At the r2SCAN level, Mg2Pd3Zn2 (Cmmm) shows a reflectance at 450 nm of 54 %, a reflectance at 550 nm of 66 %, a reflectance at 633 nm of 72 % and a reflectance at 650 nm of 73 %.
At the r²SCAN+rVV10 level, Sr<sub>2</sub>HfSe<sub>4</sub> (Pbam) shows an average Bader volume per Sr atom of 19.5 Å3, an average Bader volume per Hf atom of 13.7 Å3 and an average Bader volume per Se atom of 35.5 Å3.